{"formula": "PbSi2N4", "sg": "I-42d", "case": "Sb substituting for Pb, 1 in 4", "xc": "mBJ", "remark": "doubtful", "net spin moment of the cell [μB]": 0.926}